First-principles data

tetragonal ZnNb₂Hf₂ (I4/mmm) by r²SCAN -> enthalpy of formation -0.1 eV per atom
tetragonal Ga₂SrB₂N (I4/mmm) by MS2 -> enthalpy of formation -0.3 eV per atom
rhombohedral Sn₃Tl₃Sr₂BaH₃ (R3) by r²SCAN -> enthalpy of formation -0.4 eV per atom
rhombohedral Zn₂RhBa (R3m) by r²SCAN -> enthalpy of formation -0.4 eV per atom
tetragonal Al₂Cr₃Ti (P4/mmm) by PET-OMat-S (machine-learned potential) -> enthalpy of formation 0.0 eV per atom
hexagonal GaAuNb₄C₂ (P6̄m2) by HSE06 (remark: doubtful: it includes the strain energy of another functional's geometry) -> enthalpy of formation -0.6 eV per atom
tetragonal TiHfSi (I4/mmm) by r²SCAN -> enthalpy of formation -0.8 eV per atom
RbScZnBr4Cl2 (C2) by PBEsol -> enthalpy of formation -1.7 eV per atom
tetragonal In₆Zr₃HfMg₂ (I4mm) by optB86b-vdW (remark: doubtful: it includes the strain energy of another functional's geometry) -> enthalpy of formation -0.2 eV per atom
L12-ordered CoNi₃ by TPSS -> enthalpy of formation 0.0 eV per atom
Cu3PTe4 (P-43m) by PBEsol -> enthalpy of formation 0.0 eV per atom
tetragonal WTi₅Sb₂ (P4̄m2) by rev-vdW-DF2 -> enthalpy of formation -0.2 eV per atom
AgZn2AlSe4 (I-42m) by LDA -> enthalpy of formation -0.6 eV per atom
Ir4Cd4AlB (C2/m) by PET-OMAD-S (machine-learned potential) -> enthalpy of formation -0.1 eV per atom
tetragonal RuK₂ClBr₅ (I4mm) by vdW-DF2 -> enthalpy of formation -1.6 eV per atom
Ba2O8I3Br (C2) by r²SCAN -> enthalpy of formation -1.0 eV per atom
monoclinic Rb₄H₄TeSSe₂ (Cm) by PET-OMat-S+D3(BJ) (machine-learned potential) -> enthalpy of formation -0.7 eV per atom
cubic W₂Ta (Fd3̄m) by AM05 -> enthalpy of formation 0.1 eV per atom
tetragonal Pd₃GeSi₂ (P4/mmm) by PBEsol -> enthalpy of formation -0.4 eV per atom
hexagonal AlZnTi₄N₂ (P6̄m2) by rVV10 -> enthalpy of formation -1.1 eV per atom
cubic Cu₄AgNb (F4̄3m) by HSE06 -> enthalpy of formation 0.2 eV per atom
monoclinic Mg₄Ra₂Se₃S₃ (C2) by PBEsol -> enthalpy of formation -1.6 eV per atom
trigonal Cd₇CaO₈ (P3m1) by vdW-DF2 -> enthalpy of formation -1.6 eV per atom
LaIr3Zn2 (P6/mmm) by PBEsol -> enthalpy of formation -0.4 eV per atom
rhombohedral ZnMg₃Ge₂O₈ (R3̄m) by SevenNet-l3i5 (machine-learned potential) -> enthalpy of formation -2.1 eV per atom
orthorhombic Al₃Cu₂Ni (Cmmm) by SCAN (remark: doubtful: it includes the strain energy of another functional's geometry) -> enthalpy of formation -0.5 eV per atom
monoclinic CaBa₂O₃ (C2/c) by PBEsol -> enthalpy of formation -2.6 eV per atom
trigonal MoTi₄S₅Se₅ (P3m1) by optB88-vdW (remark: doubtful: it includes the strain energy of another functional's geometry) -> enthalpy of formation -1.2 eV per atom
P2Te2SeS (P-1) by r²SCAN -> enthalpy of formation 0.0 eV per atom
monoclinic HgCdMgTe₃ (Cm) by PET-MAD-S 1.6+D3(BJ) (machine-learned potential) -> enthalpy of formation -0.6 eV per atom
orthorhombic VCu₂CsS₄ (Ama2) by r²SCAN -> enthalpy of formation -1.0 eV per atom
cubic InAgLaMg (F4̄3m) by HSE06 (remark: doubtful: it includes the strain energy of another functional's geometry) -> enthalpy of formation -0.4 eV per atom